First-principles data

crystal & space group & method & remark & energy relative to the composition-weighted average of InAlSb2 and InGaSb2 in their P-4m2 forms [meV atom⁻¹] \\
\hline
ordered In0.5Al0.25Ga0.25Sb & P-42m, no. 111 & PBEsol0 & doubtful: it includes the strain energy of another functional's geometry & 0.439 \\